Computed values

transition-state theory on rev-vdW-DF2//r²SCAN+rVV10 (no better than guessing on published processes) run on clean Ru(0001) versus OH/NH-terminated β-Si3N4(0001) (6.0 and 6.0 nm⁻², respectively), initial uptake of bis(cyclopentadienyl)ruthenium with no inhibitor, precursor gas at 10 Pa (remark: this method missed its lab check on sticking probabilities; first steps on ideal surfaces, not a film's selectivity; the slab has a lower form; this approach missed its lab check on selectivity; uptake on Ru(0001) may be too high) finished: log10 of the uptake rate on Ru(0001) over that on hydroxylated Si3N4 at 150 °C = 22.5, log10 of the uptake rate on Ru(0001) over that on hydroxylated Si3N4 at 250 °C = 18.0, log10 of the uptake rate on Ru(0001) over that on hydroxylated Si3N4 at 350 °C = 14.9